First-principles data

compound, system, method, calculated energy band gap [eV], measured
CuAu-type IrNb, -1% strain applied along the [001] axis, MN12-L, 0.0, "unstrained IrNb (phase not stated): band gap 0 eV (a metal, no gap)"